DFT results

## the gas-phase dissociative electron attachment e⁻ + CHF2CN → CHFCN + F⁻, parent molecule: difluoroacetonitrile
PBE0-D3(BJ)//ωB97X-D3(BJ) results
remark: not checked against measurements
thermochemical threshold energy at 0 K: 1.13 eV

## gas-phase dissociative ionization e⁻ + InMe3(py) → InMe2(py) + CH3⁺ + 2 e⁻, py: pyridine
PBE0-D3(BJ)//ωB97X-D3(BJ) results
remark: not checked against measurements
thermochemical threshold energy at 0 K: 12.70 eV

## the gas-phase dissociative electron attachment e⁻ + GeCl → Ge⁻ + Cl
CCSD(T)//ωB97X-D3(BJ) results
remark: not checked against measurements
thermochemical threshold energy at 0 K: 2.70 eV

## gas-phase dissociative ionization e⁻ + AlCl(OEt) → AlCl⁺ + OEt + 2 e⁻
ωB97M-V//ωB97X-D3(BJ) results
remark: not checked against measurements; a structure keeps a stray imaginary mode
thermochemical threshold energy at 0 K: 11.84 eV